Computed values

Ru (0001), bare, reaction [C6H15O3Si]* + Hf(MeCp)2Me(OMe) → Me* + [C6H15O3Si]Hf(MeCp)2(OMe)* (Hf(MeCp)2Me(OMe) = methoxo(methyl)bis(methylcyclopentadienyl)hafnium) at a full inhibitor layer of trimethoxy(propyl)silane (bound by Si(nPr)(OMe)3 → SiC6H15O3* + ½ H2; 1.9 per nm²), 1.57 nm² cell | r2SCAN+rVV10 | Bader partial charge on the reacting Ru atom in the transition-state structure: 0.08 e | Bader partial charge on the reacting O atom in the transition-state structure: -1.43 e | Bader partial charge on the reacting Hf atom in the transition-state structure: 2.24 e | Bader partial charge on the reacting C atom in the transition-state structure: -0.33 e